When LaSe2 in Pma2 is calculated with vdW-DF-cx (remark: doubtful: it includes the strain energy of another functional's geometry), the formation enthalpy is -1.87 eV per atom. We ran TPSS on lead magnesium tin telluride (Pb2MgSn2Te5) in R-3m, no. 166 (remark: doubtful: it includes the strain energy of another functional's geometry) and found that its formation enthalpy is -0.46 eV per atom. When intermetallic TiCuAg in P6/mmm, no. 191 is calculated with PET-OMAD-S (machine-learned potential), the formation enthalpy is 0.01 eV per atom. When zinc indium tin nitride (ZnIn2SnN4) in Pm, no. 6 is calculated with PET-MAD-S 1.6 (machine-learned potential), the formation enthalpy is -0.09 eV per atom. When Tl2CdSiS4 in I-42m is calculated with MACE-MPA-0 (machine-learned potential), the formation enthalpy is -0.58 eV per atom. We ran PET-OMat-S (machine-learned potential) on Co2VSi2 in I4/mmm and found that its formation enthalpy is -0.35 eV per atom. We ran PET-OMat-S (machine-learned potential) on Ba1 Bi1 Cl5 I1 Li1 in P1, no. 1 and found that its formation enthalpy is -1.76 eV per atom. We ran r²SCAN on As3 Cd2 Ge2 K1 in R-3m, no. 166 and found that its formation enthalpy is -0.04 eV per atom. When Ag2PtF6 in P-3m1 is calculated with GGA-PBEsol, the formation enthalpy is -1.16 eV per atom. When intermetallic CoNiPt2 in P-1, no. 2 is calculated with GGA-PBEsol, the formation enthalpy is -0.06 eV per atom. When magnesium tin phosphide (MgSn2P2) in R-3m, no. 166 is calculated with OFR2, the formation enthalpy is -0.24 eV per atom. When S2 Se2 Te2 Zr3 in P3m1, no. 156 is calculated with optB88-vdW (remark: doubtful: it includes the strain energy of another functional's geometry), the formation enthalpy is -1.21 eV per atom.